1. gaseous C8H10 (SMILES CC(C)C1=CC=C[C]1): ωB97M-V//ωB97X-D3(BJ) (remark: not checked against measurements) adiabatic ionisation potential (AIP) for forming the rearranged cation 7.17 eV